r²SCAN+rVV10 gives rhombohedral Lu₂Te₃ (lutetium(III) telluride) in R3̄m an E_f of -1.48 eV/atom.